First-principles data

When a surface Ru atom (bonded to 9 Ru, and to N and Hf of the adsorbate; 0.1 Å above the adsorbate-free surface's top heavy atom; one of 2 alike) beside the adsorbed product of the step Hf(NMe2)4 → Hf(NMe2)3* + NMe2* on bare Ru(0001) (coverage 0.99 per nm²) is calculated with r²SCAN ΔSCF on r²SCAN+rVV10 geometries (remark: its lab check passed, but had no case like this; the product may have lower forms), the ruthenium 3d5/2 electron binding energy below the Fermi level after calibration against a single experimental peak is 279.81 eV, the ΔBE(Ru 3d5/2) vs. the substrate peak is -0.19 eV, the Ru 3d5/2 core-level shift excluding final-state screening, relative to the same line of the substrate is -0.21 eV and the Ru 3d5/2 final-state shift vs. the substrate line is 0.02 eV.